First-principles data

Formula  Space group  Functional  Result
monoclinic In2NpBr6  P21/c  r²SCAN+U  mean Bader charge on indium atoms 0.77 e; mean Bader charge on neptunium atoms 2.15 e; mean Bader charge on bromine atoms -0.62 e
NiAs-type RhBi  -  r2SCAN  mean Bader charge on rhodium atoms -0.46 e; mean Bader charge on bismuth atoms 0.46 e
tetragonal NiSn2Te2F2  P-4m2  r2SCAN  mean Bader charge on nickel atoms 0.09 e; mean Bader charge on tin atoms 1.25 e; mean Bader charge on tellurium atoms -0.46 e; mean Bader charge on fluorine atoms -0.83 e
monoclinic Zr3Co3Si  C2/m  r2SCAN  mean Bader charge on zirconium atoms 1.41 e; mean Bader charge on cobalt atoms -1.14 e; mean Bader charge on silicon atoms -0.83 e
rhombohedral Tl2SrNb6Cl18  R-3  r2SCAN  mean Bader charge on thallium atoms 0.81 e; mean Bader charge on strontium atoms 1.65 e; mean Bader charge on niobium atoms 1.39 e; mean Bader charge on chlorine atoms -0.65 e
monoclinic Sr2Pt2In  C2/c  r2SCAN  mean Bader charge on strontium atoms 1.35 e; mean Bader charge on platinum atoms -1.33 e; mean Bader charge on indium atoms -0.05 e
monoclinic Ti2TaTe6  C2/m  r²SCAN+rVV10  mean Bader charge on titanium atoms 1.46 e; mean Bader charge on tantalum atoms 1.37 e; mean Bader charge on tellurium atoms -0.72 e
monoclinic Ba2Ru2P2N  C2/m  r2SCAN  mean Bader charge on barium atoms 1.27 e; mean Bader charge on ruthenium atoms 0.14 e; mean Bader charge on phosphorus atoms -0.80 e; mean Bader charge on nitrogen atoms -1.23 e
tetragonal Pt5Sn2  P4/mmm  r2SCAN  mean Bader charge on platinum atoms -0.47 e; mean Bader charge on tin atoms 1.17 e
hexagonal Ti4GeC2Bi  P-6m2  r2SCAN  mean Bader charge on titanium atoms 1.51 e; mean Bader charge on germanium atoms -1.04 e; mean Bader charge on carbon atoms -2.11 e; mean Bader charge on bismuth atoms -0.78 e
Pd2AgBi  Fm-3m  r2SCAN  mean Bader charge on palladium atoms -0.29 e; mean Bader charge on silver atoms 0.07 e; mean Bader charge on bismuth atoms 0.50 e
monoclinic Gd2MgTiO6  P21/c  r2SCAN  mean Bader charge on gadolinium atoms 2.16 e; mean Bader charge on magnesium atoms 1.75 e; mean Bader charge on titanium atoms 2.32 e; mean Bader charge on oxygen atoms -1.40 e
hexagonal TiZn15  P-6m2  r2SCAN  mean Bader charge on titanium atoms 1.18 e; mean Bader charge on zinc atoms -0.08 e
tetragonal MgZrCr  P4/nmm  r2SCAN  mean Bader charge on magnesium atoms 0.31 e; mean Bader charge on zirconium atoms 0.14 e; mean Bader charge on chromium atoms -0.45 e
monoclinic Zr2FeP  P21/m  r2SCAN  mean Bader charge on zirconium atoms 1.42 e; mean Bader charge on iron atoms -1.13 e; mean Bader charge on phosphorus atoms -1.71 e
Ti2Pd9Te  P4/mmm  r2SCAN  mean Bader charge on titanium atoms 1.60 e; mean Bader charge on palladium atoms -0.37 e; mean Bader charge on tellurium atoms 0.14 e
orthorhombic tin sesquiselenide  Pnma  r²SCAN+rVV10  mean Bader charge on tin atoms 1.12 e; mean Bader charge on selenium atoms -0.75 e
monoclinic Ba3CuSn3  C2/m  r2SCAN  mean Bader charge on barium atoms 1.22 e; mean Bader charge on copper atoms -0.43 e; mean Bader charge on tin atoms -1.07 e
C12H8AgF6N6P  P-1  r²SCAN+rVV10  mean Bader charge on silver atoms 0.73 e; mean Bader charge on carbon atoms 0.36 e; mean Bader charge on phosphorus atoms 4.00 e; mean Bader charge on nitrogen atoms -0.84 e; mean Bader charge on hydrogen atoms 0.11 e; mean Bader charge on fluorine atoms -0.83 e
monoclinic Na3GdBr6  P21/c  r²SCAN+rVV10  mean Bader charge on sodium atoms 0.88 e; mean Bader charge on gadolinium atoms 2.01 e; mean Bader charge on bromine atoms -0.78 e
cubic EuRh2  Fd-3m  r2SCAN  mean Bader charge on europium atoms 1.28 e; mean Bader charge on rhodium atoms -0.64 e
monoclinic YZnAl  C2/m  r2SCAN  mean Bader charge on yttrium atoms 1.54 e; mean Bader charge on zinc atoms -1.23 e; mean Bader charge on aluminum atoms -0.31 e
monoclinic C17H11CoN3O4  Pc  r²SCAN+rVV10  mean Bader charge on cobalt atoms 1.39 e; mean Bader charge on carbon atoms 0.38 e; mean Bader charge on oxygen atoms -1.25 e; mean Bader charge on nitrogen atoms -1.33 e; mean Bader charge on hydrogen atoms 0.11 e
monoclinic Zr2Cr2Si2C  C2/m  r2SCAN  mean Bader charge on zirconium atoms 1.65 e; mean Bader charge on chromium atoms 0.49 e; mean Bader charge on silicon atoms -1.24 e; mean Bader charge on carbon atoms -1.80 e
Sc4CoPdCu2  R-3m  r2SCAN  mean Bader charge on scandium atoms 1.50 e; mean Bader charge on cobalt atoms -1.56 e; mean Bader charge on palladium atoms -1.81 e; mean Bader charge on copper atoms -1.31 e
orthorhombic ZrCrSi  Pnma  r2SCAN  mean Bader charge on zirconium atoms 1.39 e; mean Bader charge on chromium atoms 0.28 e; mean Bader charge on silicon atoms -1.67 e
monoclinic Ba2LaCu5S6  C2/m  r2SCAN  mean Bader charge on barium atoms 1.47 e; mean Bader charge on lanthanum atoms 1.84 e; mean Bader charge on copper atoms 0.41 e; mean Bader charge on sulfur atoms -1.14 e
monoclinic LiFeW2O8  C2/c  r²SCAN+U  mean Bader charge on lithium atoms 0.92 e; mean Bader charge on iron atoms 2.02 e; mean Bader charge on tungsten atoms 3.18 e; mean Bader charge on oxygen atoms -1.16 e
orthorhombic NaCdAsO4  Pnma  r2SCAN  mean Bader charge on sodium atoms 0.88 e; mean Bader charge on cadmium atoms 1.40 e; mean Bader charge on arsenic atoms 2.78 e; mean Bader charge on oxygen atoms -1.27 e
tetragonal VW2Ir9  P4/mmm  r2SCAN  mean Bader charge on vanadium atoms 1.38 e; mean Bader charge on tungsten atoms 1.36 e; mean Bader charge on iridium atoms -0.45 e
monoclinic Sb2Se  C2/m  r²SCAN+rVV10  mean Bader charge on antimony atoms 0.31 e; mean Bader charge on selenium atoms -0.62 e
Ca5SiO4(AsO4)2  P212121  r2SCAN  mean Bader charge on calcium atoms 1.64 e; mean Bader charge on silicon atoms 3.29 e; mean Bader charge on arsenic atoms 2.79 e; mean Bader charge on oxygen atoms -1.42 e